Calculated properties

According to r2SCAN, a Cd_{Ga} center in cubic AlGa3P4 (space group P-43m) (alloy with ordered site occupancies) has a shortest Cd–P bond length, q = 0 of 2.49 Å, a displacement of Cd from the lattice site in charge state 0 of 0.03 Å, a shortest Cd–P bond length, q = -1 of 2.51 Å and a displacement of Cd from the lattice site in charge state -1 of 0.00 Å.